formula	space group	functional	formation energy from the elements [eV per atom]
Sc2SiTe	R-3m, no. 166	r2SCAN+rVV10	-1.1